First-principles data

DD-PBE0 on HSE06 geometries gives the F_O–v_O complex in monoclinic ZrO₂ (P2₁/c, no. 14) (charge 0, spin 1/2, on the O site with 4 Zr at a mean 2.21 Å and the O site with 3 Zr at a mean 2.09 Å, about C1 symmetry, nucleus: Zr with 6 O at 2.06 to 2.26 Å, 3.34 Å from the atom with the most spin) (remark: hardly checked against measurements for such a metal; the orbital term is left out, and may be large; the isotropic part lacks core polarization) a ⁹¹Zr anisotropic hyperfine coupling constant b (A∥ = a + 2b) of -4.47 MHz.
r2SCAN with HSE06 band edges gives Gd_W in WO₃ (P2₁/c, no. 14) (chemical potentials referenced to the elemental phases) (remark: the guest's 4f shell is frozen; not checked against measurements) a defect formation energy at mid-gap of 2.66 eV and a thermodynamically stable charge state at EF = E_VBM + Eg/2 of -3 e.